ZrTi3O8 (Cmmm), neutral Zr-on-Ti antisite (site 2 of 2), 24-atom cell, from the pure elements
functional: DFT-PBEsol
formation enthalpy: -0.83 eV

InGaAl6N8 (Pm), neutral N vacancy (site 1 of 8), 32-atom cell, from the pure elements
functional: DFT-PBEsol
formation enthalpy: 4.51 eV